breaking of the silicon–silicon bond in Si(SiH3)(SnH3)(OH)-SiH3 (a molecular model of SiGeSn) by the F⁻ ion in water, 1 M etchant, 3 more waters treated explicitly, associative channel, distinct from the lowest-lying path found by LC-ωPBE-D3(BJ)/SMD//B3LYP-D4 (remark: this method missed its lab check) => maximum Gibbs energy rise from the reactants or any minimum to a later transition state at 25 °C 95.9 kJ/mol
OH⁻-mediated Si–N bond scission in the SiCN model cluster Si(OH)3-NHSi(CH3)3 in water, 1 M etchant, 3 more waters treated explicitly, associative channel, distinct from the lowest-lying path found by ωB97M-V/SMD//B3LYP-D4 (remark: this method missed its lab check; ωB97M-V's Si-N barriers are far below those from measured etch rates) => maximum Gibbs energy rise from the reactants or any minimum to a later transition state at 25 °C 60.8 kJ/mol
aqueous scission of the yttrium–oxygen bond in Y(OH)2(H2O)-OY(OH)2(H2O) (a molecular model for Y2O3) by HF in the presence of H3O⁺, 3 additional H2O treated explicitly, pre-associated etchant at 1 mol dm⁻³, initial addition of the new group to the metal as an alternative to the lowest route found by r²SCAN-D4/SMD//B3LYP-D4 (remark: this method missed its lab check; the metal has fewer neighbors than in many solids, so may react far more easily than its film; the metal may hold too few waters; ωB97M-V's barriers on metals are below measured ones; forms with a further bridge, which can be much lower, were left out) => maximum Gibbs energy rise from the reactants or any minimum to a later transition state at 25 °C 33.1 kJ/mol
aqueous cleavage of the Hf-O bond of Hf(OH)3-OAl(OH)2(H2O) (a cluster model of doped or mixed HfO2) by HF, microsolvated by 3 extra waters, 1 mol/L etchant, metal binds the entering ligand first by r²SCAN-D4/SMD//B3LYP-D4 (remark: this method missed its lab check; the metal has fewer neighbors than in many solids, so may react far more easily than its film; the metal may hold too few waters; ωB97M-V's barriers on metals are below measured ones; forms with a further bridge, which can be much lower, were left out) => maximum Gibbs energy rise from the reactants or any minimum to a later transition state at 25 °C 46.7 kJ/mol, log10 of the Eyring rate constant per bond (s⁻¹) at 25 °C and 1 M etchant 4.6
aqueous Ge(OH)3-OGe(OH)3 + H2O2 reaction (Ge–O cleaved, etchant O–O bond preserved, GeO2 cluster model), associative attack at 1 molar etchant, with 3 more water molecules included explicitly by ωB97M-V/C-PCM//B3LYP-D4 (remark: this method missed its lab check) => maximum Gibbs energy rise from the reactants or any minimum to a later transition state at 25 °C 47.7 kJ/mol, log10 of the Eyring rate constant per bond (s⁻¹) at 25 °C and 1 M etchant 4.4
the aqueous cleavage of the Si-C bond of Si(OH)3-CH2Cl (a cluster model of a low-k film, as made or after a plasma) by HF, 3 further explicit waters, etchant at 1 mol/L, associative path by DLPNO-CCSD(T)/CBS//B3LYP-D4 plus ωB97M-V/SMD solvation (remark: this method missed its lab check) => maximum Gibbs energy rise from the reactants or any minimum to a later transition state at 25 °C 152.1 kJ/mol, log10 of the Eyring rate constant per bond (s⁻¹) at 25 °C and 1 M etchant -13.8
the aqueous cleavage of the B-O bond of [BF(OH)2-OH]⁻ by HF, 3 further explicit waters, etchant at 1 mol/L, an alternative to the lowest path found, direct path with no adduct by ωB97M-V/C-PCM//B3LYP-D4 (remark: this method missed its lab check) => maximum Gibbs energy rise from the reactants or any minimum to a later transition state at 25 °C 57.6 kJ/mol
the aqueous cleavage of the Si-O bond of Si(CH3)(OH)2-OSi(OH)3 (a cluster model of a low-k organosilicate) by F⁻, 3 further explicit waters, etchant at 1 mol/L, associative path by r²SCAN-D4/SMD//B3LYP-D4 (remark: this method missed its lab check) => maximum Gibbs energy rise from the reactants or any minimum to a later transition state at 25 °C 63.4 kJ/mol, log10 of the Eyring rate constant per bond (s⁻¹) at 25 °C and 1 M etchant 1.7